DFT results

HfPt<sub>3</sub>S<sub>8</sub> (P-3m1, No. 164) by rVV10 → electron effective mass m* 0.60 m₀
In2AuAlSb2P2 (P1) by optB86b-vdW → electron effective mass m* 0.09 m₀
Pb2ZnO2Cl2 (C2/m) by LDA → electron effective mass m* 0.40 m₀
BaSr<sub>4</sub>N<sub>2</sub>Te<sub>2</sub> (C2/m, No. 12) by PBEsol+D3 (remark: doubtful: it relaxed to a cell whose proportions differ from the given one's by over 8%) → electron effective mass m* 0.21 m₀
YInSe<sub>2</sub>S (Cc, No. 9) by PBEsol → electron effective mass m* 0.29 m₀
CsMgAuSe2 (P2/c) by r2SCAN+D3(BJ)+SOC → electron effective mass m* 0.39 m₀
Cs2AuI (Fm-3m) by r2SCAN → electron effective mass m* 0.40 m₀
Rb<sub>4</sub>AuI<sub>2</sub>Cl (P2/m, No. 10) by MGGAC (remark: doubtful) → electron effective mass m* 0.86 m₀
BaCd<sub>2</sub>C<sub>3</sub>N<sub>6</sub> (C2/m, No. 12) by LDA (remark: doubtful) → electron effective mass m* 0.69 m₀
MgLu2SiO6 (R-3) by r2SCAN+D3(BJ) → electron effective mass m* 0.44 m₀
Sn₄SSeTe₂ (Pm) by HLE17 → electron effective mass m* 0.36 m₀
BaLa<sub>2</sub>O<sub>4</sub> (Fd-3m, No. 227) by r2SCAN+D3(BJ)-ATM → electron effective mass m* 0.52 m₀
Mg<sub>3</sub>HgS<sub>4</sub> (P-43m, No. 215) by PBEsol+D3(BJ) → electron effective mass m* 0.20 m₀
Mg<sub>6</sub>SSe<sub>2</sub>Te<sub>3</sub> (Pm, No. 6) by LDA → electron effective mass m* 0.19 m₀
Cs<sub>2</sub>SnGeF<sub>2</sub>Br<sub>4</sub> (Pm, No. 6) by vdW-DF2 → electron effective mass m* 0.73 m₀
Na2AgBi (Cmcm) by rev-vdW-DF2 → electron effective mass m* 0.14 m₀
MgZn4SSe4 (R3m) by r2SCAN+SOC → electron effective mass m* 0.16 m₀
Na<sub>3</sub>BiS<sub>4</sub> (I-42m, No. 121) by PBEsol+D3 → electron effective mass m* 0.55 m₀
LaTlSSe (P-6m2, No. 187) by r2SCAN+rVV10 → electron effective mass m* 1.03 m₀
Na<sub>2</sub>HfI<sub>6</sub> (R-3, No. 148) by r2SCAN+D3(BJ) (remark: doubtful) → electron effective mass m* 1.65 m₀
BaSrC4 (P-1) by PBEsol → electron effective mass m* 0.54 m₀
LiTi<sub>2</sub>IO<sub>6</sub> (R3, No. 146) by r2SCAN → electron effective mass m* 1.20 m₀
NaCaHgSb (F-43m) by r2SCAN+rVV10 → electron effective mass m* 0.18 m₀
LiCuInAlSe<sub>4</sub> (I-4, No. 82) by r2SCAN → electron effective mass m* 0.20 m₀
BaCaBiBr (R-3m) by PBEsol → electron effective mass m* 0.64 m₀
AgCoSeS (Cm, No. 8) by r2SCAN+rVV10 (remark: doubtful: the gap is so narrow that the bands may be inverted) → electron effective mass m* 0.38 m₀
NaTaO<sub>2</sub> (P6<sub>3</sub>/mmc, No. 194) by r2SCAN → electron effective mass m* 1.15 m₀
Rb<sub>3</sub>K<sub>2</sub>AgBi<sub>2</sub> (R-3m, No. 166) by PBEsol (remark: doubtful: the gap is so narrow that the bands may be inverted) → electron effective mass m* 0.11 m₀
NaKSeS (P3m1) by LDA → electron effective mass m* 0.27 m₀
LuScGe2O7 (C2) by r2SCAN+rVV10 → electron effective mass m* 0.45 m₀
NaRhTe<sub>2</sub> (P-3m1, No. 164) by r2SCAN → electron effective mass m* 0.23 m₀
Rb<sub>3</sub>TaTe<sub>2</sub>Po<sub>2</sub> (Fmm2, No. 42) by r2SCAN → electron effective mass m* 0.90 m₀